First-principles data

Ir(hfac)(CO)2 adsorbed on Ir(211), hfac: hexafluoroacetylacetonate
functional: rev-vdW-DF2
remark: some starts fell apart, so it may be short-lived
shortest Ir_ads–Ir_surf distance: 2.71 Å
shortest C–Ir bond length between adsorbate and surface: 2.00 Å
shortest O–Ir bond length between adsorbate and surface: 1.99 Å
maximum Ir-C bond length within the adsorbate: 2.09 Å
maximum C-O bond length within the adsorbate: 1.35 Å
r$_{max}$(C–C), adsorbate-internal bonds: 1.56 Å